Simulation summary

Within ωB97M-V/C-PCM//B3LYP-D4, the aqueous cleavage of the Si-N bond of Si(NH2)2F-N(SiH3)2 (a cluster model of silicon nitride) by water (3 further explicit waters, in pure water, associative path) (remark: this method missed its lab check; the change with temperature is unreliable; probably overstates the barrier, as another protonated group would leave first; ωB97M-V's Si-N barriers are far below those from measured etch rates) is found to have a log10 of the per-bond transition state theory rate in s⁻¹ at 80 °C in pure H2O of 0.2 and a log10 of the per-bond transition state theory rate in s⁻¹ at 160 °C in pure H2O of 0.4.
the scission of the Si–Si bond in the Si native oxide model cluster SiH(OSiH₃)(SiH₃)-SiH₃ by aqueous OH⁻ (3 further explicit waters, etchant at 1 mol/L, associative path) was studied in r2SCAN-D4/SMD//B3LYP-D4 (remark: this method missed its lab check; the change with temperature is unreliable; rough, as its top isn't a saddle), where its decadic logarithm of the Eyring–Polanyi rate per bond in s⁻¹ at 80 °C with etchant at 1 mol dm⁻³ equals 6.7.
water attack on cluster-modeled GeSn (GeH₃-SnH₃) with Ge-Sn bond rupture in aqueous solution (3 further explicit waters, in pure water, direct path with no adduct) was studied in r2SCAN-D4/SMD//B3LYP-D4 (remark: this method missed its lab check; the change with temperature is unreliable), where its log10 of the per-bond transition state theory rate in s⁻¹ at 80 °C in pure H2O equals -7.3 and its log10 of the per-bond transition state theory rate in s⁻¹ at 160 °C in pure H2O equals -4.8.
Within LC-ωPBE-D3(BJ)/SMD//B3LYP-D4, the aqueous cleavage of the Si-As bond of SiH2(OH)-AsH2 (a cluster model of arsenic-doped silicon) by F⁻ (3 further explicit waters, etchant at 1 mol/L, associative path) (remark: this method missed its lab check; the change with temperature is unreliable) is found to have a decadic logarithm of the Eyring–Polanyi rate per bond in s⁻¹ at 80 °C with etchant at 1 mol dm⁻³ of 3.6.
the aqueous cleavage of the Sc-N bond of Sc(OH)2(H2O)-NHSc(OH)2(H2O) (a cluster model of ScN) by H3PO4 (3 further explicit waters, etchant at 1 mol/L, a path on which the metal first binds the new group) was studied in LC-ωPBE-D3(BJ)/SMD//B3LYP-D4 (remark: this method missed its lab check; the change with temperature is unreliable; rough, as its top isn't a saddle; the metal has fewer neighbors than in many solids, so may react far more easily than its film; the metal may hold too few waters; ωB97M-V's barriers on metals are below measured ones; forms with a further bridge, which can be much lower, were left out), where its decadic logarithm of the Eyring–Polanyi rate per bond in s⁻¹ at 80 °C with etchant at 1 mol dm⁻³ equals 4.4 and its decadic logarithm of the Eyring–Polanyi rate per bond in s⁻¹ at 160 °C with etchant at 1 mol dm⁻³ equals 6.2.
the Zn-O cleavage step in wet etching of In, Ga, Zn or Sn oxide (e.g. IGZO or ITO) with aqueous HF (cluster model Zn(OH)(H₂O)₂-OSn(OH)₃) (3 further explicit waters, etchant at 1 mol/L, a path on which the metal first binds the new group) was studied in PBE0-D3(BJ)/SMD//B3LYP-D4 (remark: this method missed its lab check; the change with temperature is unreliable; the metal has fewer neighbors than in many solids, so may react far more easily than its film; the metal may hold too few waters; ωB97M-V's barriers on metals are below measured ones; forms with a further bridge, which can be much lower, were left out), where its decadic logarithm of the Eyring–Polanyi rate per bond in s⁻¹ at 80 °C with etchant at 1 mol dm⁻³ equals 6.6.
the aqueous cleavage of the Zn-O bond of Zn(OH)(H2O)2-OZn(OH)(H2O)2 (a cluster model of an oxide of In, Ga, Zn or Sn, such as IGZO or ITO) by F⁻ (3 further explicit waters, etchant at 1 mol/L, a path on which the metal first binds the new group) was studied in ωB97M-V/C-PCM//B3LYP-D4 (remark: this method missed its lab check; the change with temperature is unreliable; the metal has fewer neighbors than in many solids, so may react far more easily than its film; the metal may hold too few waters; ωB97M-V's barriers on metals are below measured ones; forms with a further bridge, which can be much lower, were left out), where its decadic logarithm of the Eyring–Polanyi rate per bond in s⁻¹ at 80 °C with etchant at 1 mol dm⁻³ equals 7.5.
Within LC-ωPBE-D3(BJ)/SMD//B3LYP-D4, Ti–O bond cleavage in Ti(OH)₃-OTi(OH)₃ (a cluster model of TiO₂) by H₃PO₄ in aqueous solution (3 further explicit waters, etchant at 1 mol/L, a path on which the metal first binds the new group) (remark: this method missed its lab check; the change with temperature is unreliable; rough, as its top isn't a saddle; B3LYP-D4 and ωB97M-V disagree, so the saddle may be misplaced; the metal has fewer neighbors than in many solids, so may react far more easily than its film; the metal may hold too few waters; ωB97M-V's barriers on metals are below measured ones; forms with a further bridge, which can be much lower, were left out) is found to have a decadic logarithm of the Eyring–Polanyi rate per bond in s⁻¹ at 80 °C with etchant at 1 mol dm⁻³ of 6.9 and a decadic logarithm of the Eyring–Polanyi rate per bond in s⁻¹ at 160 °C with etchant at 1 mol dm⁻³ of 8.1.